Calculated properties

According to r2SCAN+rVV10, tetragonal Zn5Cu2Rh in P4/mmm has an area-averaged γ of the equilibrium crystal shape (ECS) of 1.54 J m-2, an equilibrium crystal shape (ECS) flatness of 1, a degree of elongation of the equilibrium particle shape of 1, an equilibrium morphology sphericity of 0.93 and a formation energy of a 5 nm nanoparticle of -0.064 eV/atom.
At the r2SCAN level, orthorhombic ZrHf3N in Pmn21 shows an area-averaged γ of the equilibrium crystal shape (ECS) of 2.099 J m-2, a percentage of total facet area from the dominant form in the equilibrium morphology of 37 %, an equilibrium crystal shape (ECS) flatness of 1.08, a degree of elongation of the equilibrium particle shape of 1.04, an equilibrium morphology sphericity of 0.95 and a formation energy of a 5 nm nanoparticle of -0.529 eV/atom.
At the r2SCAN level, cubic BiSm3O6 in Ia-3 shows an area-averaged γ of the equilibrium crystal shape (ECS) of 0.77 J m-2, a percentage of total facet area from the dominant form in the equilibrium morphology of 100 %, an equilibrium crystal shape (ECS) flatness of 1, a degree of elongation of the equilibrium particle shape of 1, an equilibrium morphology sphericity of 0.85 and a formation energy of a 5 nm nanoparticle of -2.987 eV/atom.
At the r2SCAN+rVV10 level, La3SnSi in I4/mcm shows an area-averaged γ of the equilibrium crystal shape (ECS) of 1.04 J m-2, a percentage of total facet area from the dominant form in the equilibrium morphology of 20 %, an equilibrium crystal shape (ECS) flatness of 1, a degree of elongation of the equilibrium particle shape of 1.09, an equilibrium morphology sphericity of 0.98 and a formation energy of a 5 nm nanoparticle of -0.529 eV/atom.
According to r2SCAN, trigonal Ag5Pt in P-3m1 has an area-averaged γ of the equilibrium crystal shape (ECS) of 1.04 J m-2, an equilibrium crystal shape (ECS) flatness of 1.07, a degree of elongation of the equilibrium particle shape of 1, an equilibrium morphology sphericity of 0.93 and a formation energy of a 5 nm nanoparticle of 0.116 eV/atom.
According to r2SCAN, hexagonal AlNb4C2 in P63/mmc has an area-averaged γ of the equilibrium crystal shape (ECS) of 2.40 J m-2, a percentage of total facet area from the dominant form in the equilibrium morphology of 43 %, a degree of elongation of the equilibrium particle shape of 1.01, an equilibrium morphology sphericity of 0.95 and a formation energy of a 5 nm nanoparticle of -0.265 eV/atom.
At the r2SCAN+rVV10 level, monoclinic In3Se4 in C2/m shows an area-averaged γ of the equilibrium crystal shape (ECS) of 0.32 J m-2, a percentage of total facet area from the dominant form in the equilibrium morphology of 42 %, an equilibrium crystal shape (ECS) flatness of 1.582, an equilibrium morphology sphericity of 0.84 and a formation energy of a 5 nm nanoparticle of -0.561 eV/atom.
According to r2SCAN+rVV10, rhombohedral Dy2SbSe in R-3m has an area-averaged γ of the equilibrium crystal shape (ECS) of 0.75 J m-2, a percentage of total facet area from the dominant form in the equilibrium morphology of 96 %, an equilibrium crystal shape (ECS) flatness of 1.006, a degree of elongation of the equilibrium particle shape of 1, an equilibrium morphology sphericity of 0.81 and a formation energy of a 5 nm nanoparticle of -1.550 eV/atom.
At the r2SCAN level, CrB-type VB (face: (0 1 0)) shows an area-averaged γ of the equilibrium crystal shape (ECS) of 3.77 J m-2, a percentage of total facet area from the dominant form in the equilibrium morphology of 53 %, an equilibrium crystal shape (ECS) flatness of 1.03, a degree of elongation of the equilibrium particle shape of 1.05, an equilibrium morphology sphericity of 0.93 and a formation energy of a 5 nm nanoparticle of -0.647 eV/atom.
At the r2SCAN level, alpha-Zr in P63/mmc shows an area-averaged γ of the equilibrium crystal shape (ECS) of 1.797 J m-2, a percentage of total facet area from the dominant form in the equilibrium morphology of 34 %, an equilibrium crystal shape (ECS) flatness of 1, a degree of elongation of the equilibrium particle shape of 1.06, an equilibrium morphology sphericity of 0.98 and a formation energy of a 5 nm nanoparticle of 0.335 eV/atom. As measured, it has a mean surface energy of 1.9 J/m² (α (hcp)).
At the LDA level, Cu2CdSnSe4 in I-42m shows an area-averaged γ of the equilibrium crystal shape (ECS) of 0.51 J m-2, a percentage of total facet area from the dominant form in the equilibrium morphology of 27 %, an equilibrium crystal shape (ECS) flatness of 1.283, a degree of elongation of the equilibrium particle shape of 1, an equilibrium morphology sphericity of 0.95 and a formation energy of a 5 nm nanoparticle of -0.231 eV/atom.
According to r2SCAN+rVV10, orthorhombic V2HgO6 in Pbcn has an area-averaged γ of the equilibrium crystal shape (ECS) of 0.70 J m-2, a percentage of total facet area from the dominant form in the equilibrium morphology of 30 %, an equilibrium crystal shape (ECS) flatness of 1.5, a degree of elongation of the equilibrium particle shape of 1.11, an equilibrium morphology sphericity of 0.90 and a formation energy of a 5 nm nanoparticle of -2.012 eV/atom.